Computed values

| crystal | case | functional | remark | harmonic freq. (intensity-weighted avg.) [1/cm] | band position with Morse anharmonic correction [1/cm] | harmonic frequency with H replaced by D [1/cm] |
|---|---|---|---|---|---|---|
| (101)-oriented alpha-cristobalite SiO$_{2}$ with 4.9 Q3 Si-OH surface sites per nm² | band of the antisymmetric C-H stretch of CH3 bonded to N (the higher in wavenumber of 2 such; 2 modes per cell) at the reacting site after the step O-Mo(NMe2)3* → O-MoH(NMe2)2* + MeN=CH2 (earlier: Mo(NMe2)4 binds at O-H and loses NMe2 as HNMe2), 1.6 nm² cell | r2SCAN+rVV10 | such values missed their lab check in r2SCAN+rVV10; the product may have lower forms | 3127 | 2999 | 2316 |